Simulation summary

Within HSE06 on r2SCAN geometries, an O atom (bonded to 3 In at 2.06 to 2.10 Å) in amorphous InGaZnO4 (cooled at 3 K/ps) (defect-free, quenched sample 7) (remark: such values missed their lab check; a learned potential made the glass) is found to have a ¹⁷O quadrupolar coupling constant C_Q of 4.96 MHz.